Compound & Symmetry & System & Method & Electron work function [eV] \\
\hline
(001)-oriented Y$_{2}$Pt surface & Pnma & film 8.7 angstroms in thickness & r2SCAN & 2.78 \\
(100)-oriented Ti$_{6}$CoCu surface & I4/mmm & film 4.2 angstroms in thickness & PBEsol & 4.08 \\
(110)-oriented MgZrPd$_{2}$ surface & Fm$\bar{3}$m & film 4.6 angstroms in thickness & r²SCAN+D3(BJ)-ATM & 3.83 \\
(100)-oriented Ru$_{2}$NiCuAl$_{4}$ surface & I4mm & film 8.0 angstroms in thickness & HSE06 & 4.96 \\
(001)-oriented TaNbGe surface & Pnma & film 16.9 angstroms in thickness & PBEsol & 4.41 \\
VRh4Pt4 & I4/mmm & (110) surface, 17.3 Å film & PBEsol & 5.27 \\
(11$\bar{2}$0)-oriented Sc$_{2}$SbS surface & R3m & film 5.6 angstroms in thickness & LDA & 4.14 \\
(11$\bar{2}$0)-oriented CaRuGa$_{2}$ surface & R$\bar{3}$m & film 10.5 angstroms in thickness & TM & 3.94 \\
(0001)-oriented PtPd$_{3}$Cu$_{3}$ surface & R$\bar{3}$ & film 8.7 angstroms in thickness & HSE06 & 5.23 \\
ZrCo$_{2}$P$_{2}$ & - & slab model of the (100) surface, thickness: approx. 7 Å, indexing: ordered cell, substitution: Ni for outermost Co & PBEsol & 4.52 \\
(100)-oriented VPt$_{4}$ surface & I4/m & film 9.2 angstroms in thickness & BEEF-vdW & 5.34 \\
Fe2Co2Ni & R3m & (11-20) surface, 4.9 Å film & HSE06 & 4.00 \\
(11$\bar{2}$0)-oriented Zr$_{3}$NbGa$_{2}$C$_{2}$ surface & P3m1 & film 6.5 angstroms in thickness & r²SCAN+D3(BJ)+SOC & 3.00 \\
Au$_{8}$Ag & - & slab model of the (110) surface, parent-cubic {100} orientation, thickness of about 12 Å, with replacement of the outermost gold by platinum & r2SCAN & 5.83 \\
(101)-oriented WPt$_{5}$Zn$_{4}$ surface & P4/mmm & film 8.3 angstroms in thickness & HSE03 & 4.93 \\
TiRu6Al5 & Cmmm & (010) surface, 12.7 Å film & optPBE-vdW & 4.86 \\